{"compound": "CdZnGeSe4", "space_group": "I-4", "method": "GGA-PBEsol", "static dielectric constant": 11}
{"compound": "Ag2MgSiSe4", "space_group": "I-4", "method": "r²SCAN", "lowest optical phonon at the zone centre (negative if imaginary) [cm⁻¹]": 21.63, "lattice thermal conductivity across the c axis at 300 K [W/(m K)]": 0.582}
{"compound": "Pd4Ni", "space_group": "I4/mmm", "system": "-2% uniaxial strain along [110]", "method": "MACE-MPA-0 (machine-learned potential)", "remark": "without LO-TO splitting", "highest zone-center phonon frequency [cm⁻¹]": 222}
{"compound": "In2CuPSe2", "space_group": "I-4m2", "system": "at 2 GPa", "method": "PET-OMAD-S (machine-learned potential)", "volume [Å³ per atom]": 24}
{"compound": "CuSc2Mg2", "space_group": "I4/mmm", "system": "-1% uniaxial strain along [100]", "method": "SevenNet-0 (machine-learned potential)", "remark": "without LO-TO splitting", "highest zone-center phonon frequency [cm⁻¹]": 210}
{"compound": "Y3In3Bi2O14", "space_group": "C2", "method": "BLYP", "remark": "doubtful: it includes the strain energy of another functional's geometry", "formation energy [eV per atom]": -2.0}
{"compound": "GaNi6Hf", "space_group": "P4/mmm", "method": "r²SCAN", "formation energy [eV per atom]": -0.4}
{"compound": "HgSn2Pb3Te6", "space_group": "C2/m", "method": "SG4", "density of states within about 0.4 eV of the Fermi level [states/eV per atom]": 0.270}
{"compound": "PbSn3Rh2", "space_group": "Fmm2", "system": "at 3 GPa", "method": "WC", "density of states within about 0.2 eV of the Fermi level [states/eV per atom]": 0.415}
{"compound": "rocksalt tantalum monocarbide", "system": "-1.5% uniaxial strain along [111]", "method": "DFT-LDA", "lowest optical phonon at the zone centre (negative if imaginary) [cm⁻¹]": 576.5}
{"compound": "Cu2ZnGeSe2S2", "space_group": "C2", "method": "r²SCAN", "volume [Å³ per atom]": 20}
{"compound": "CaLi2I4", "space_group": "C2/m", "method": "GW (G₀W₀@r2SCAN)", "calculated smallest direct gap [eV]": 6.498}
{"compound": "KMgCuS2", "space_group": "P2/c", "system": "+1.5% shear strain between [001] and [010]", "method": "GGA-PBEsol", "mean electronic relative permittivity": 4.479, "long-wavelength refractive index (mean over directions)": 2.116}
{"compound": "MgSrBa2S4", "space_group": "Cmmm", "method": "GGA-PBEsol", "calculated smallest direct gap [eV]": 2.070}
{"compound": "ordered Sc0.75Ga0.25N", "space_group": "Cmmm", "system": "-1.5% biaxial strain in the (010) plane, other dimensions held", "method": "PET-OMAD-S (machine-learned potential)", "remark": "without LO-TO splitting", "highest zone-center phonon frequency [cm⁻¹]": 701}
{"compound": "AlHg2CuSe4", "space_group": "I-4", "method": "ωB97X", "calculated smallest direct gap [eV]": 4.975}
{"compound": "Ba2InPO6", "space_group": "Fm-3m", "method": "SevenNet-0 (machine-learned potential)", "formation energy [eV per atom]": -2.2}
{"compound": "Cu2OSe", "space_group": "I-42d", "method": "r²SCAN", "remark": "without LO-TO splitting", "highest zone-center phonon frequency [cm⁻¹]": 459}
{"compound": "YLaGeSe", "space_group": "R3m", "method": "DFT-LDA", "volume [Å³ per atom]": 26}
{"compound": "ordered AgGaTe0.5Se1.5", "space_group": "C2", "system": "on the lattice of Ag2Al2TeSe3", "method": "evGW0@r2SCAN", "calculated smallest direct gap [eV]": 1.358}
{"compound": "IrLaYSr2", "space_group": "P4/mmm", "method": "AM05", "formation energy [eV per atom]": 0.1}
{"compound": "RbIrF6", "space_group": "R-3m", "system": "on the lattice of KIrF6", "method": "SevenNet-0 (machine-learned potential)", "remark": "without LO-TO splitting", "highest zone-center phonon frequency [cm⁻¹]": 611}
{"compound": "Mg3Sr2O5", "space_group": "Immm", "system": "+1.6% uniaxial strain along [001], other dimensions held", "method": "GGA-PBEsol", "remark": "without LO-TO splitting", "highest zone-center phonon frequency [cm⁻¹]": 561}
{"compound": "Ba2Zn2SiAl", "space_group": "P-6m2", "method": "r2SCAN+SOC", "volume [Å³ per atom]": 28}
{"compound": "NiPtPd8Bi2", "space_group": "C2/m", "system": "at 6 GPa", "method": "r²SCAN", "remark": "without LO-TO splitting", "highest zone-center phonon frequency [cm⁻¹]": 212}
{"compound": "ZnCu5Se", "space_group": "P4/mmm", "method": "AM05", "formation energy [eV per atom]": 0.0}
{"compound": "ordered Cd0.75Hg0.25TlCl", "space_group": "I-42m", "method": "r²SCAN", "density of states within about 0.4 eV of the Fermi level [states/eV per atom]": 0.097}
{"compound": "indium(III) phosphate", "space_group": "I-4", "method": "DFT-LDA", "remark": "doubtful: it includes the strain energy of another functional's geometry", "energy relative to the I41/amd structure [meV/atom]": 110.1}
{"compound": "BiLaLi2Se3S", "space_group": "Pm", "method": "rSCAN", "remark": "doubtful: it includes the strain energy of another functional's geometry", "formation energy [eV per atom]": -1.4}
{"compound": "ZrV2C2", "space_group": "R-3m", "method": "AM05", "density of states within about 0.2 eV of the Fermi level [states/eV per atom]": 0.425}
{"compound": "Ga3CuAgLa", "space_group": "P-6m2", "method": "PET-MAD-S 1.6 (machine-learned potential)", "formation energy [eV per atom]": -0.4}
{"compound": "AlNi2Fe2", "space_group": "R-3m", "method": "DFT-LDA", "net magnetic moment [μB per atom]": 1.1}